Simulation summary

aluminum nitride, zirconium–silicon complex (Zr$_\text{Al}$–Si$_\text{Al}$), charge +1, spin 1/2, about C1 symmetry, nucleus: Al with 4 N at 1.86 to 1.95 Å, 3.27 Å from the atom with the most spin by HSE06 (remark: the sign means little, as η is near 1) => quadrupole coupling eQVzz/h of ²⁷Al 4.38 MHz, field-gradient asymmetry η 0.95